r2SCAN shifted to the HSE06 gap run on CaHfO3 (R-3) finished: threshold energy for direct absorption of 1 per micrometer = 6.84 eV, calculated E_onset − Eg = 0.16 eV, threshold energy for direct absorption of 10 per micrometer = 6.95 eV, α_direct at λ = 589 nm = 0.00 per μm, ideal solar cell efficiency for a 0.5 μm thick absorber with direct absorption only = 0.0 %